Calculated properties

Compound; System; Theory; Remark; Core-level O 1s binding-energy shift (relative to O bonded to C and Si in gaseous SiMe3(OMe), after adding the adsorbate-free surface's work function) [eV]; Initial-state part of the O 1s shift (relative to O bonded to C and Si in gaseous SiMe3(OMe), after adding the adsorbate-free surface's work function) [eV]; Final-state (screening) part of the O 1s shift (relative to O bonded to C and Si in gaseous SiMe3(OMe), after adding the adsorbate-free surface's work function) [eV]
bare cubic TaN(100), distorted; "O atom (in CH3O; bonded to C, and to Ta of the surface) of reacted SiMe3(OMe) (split into C3H9Si (on N) and CH3O (on Ta)), coverage 0.65 per nm²"; r2SCAN ΔSCF on r2SCAN+rVV10 geometries; "not checked against measurements; the thin slab distorts; the surface is metastable, as it has a lower form; the slab is probably too thin, so it may be 0.4 eV off; other products may be lower"; -2.72; 0.11; -2.83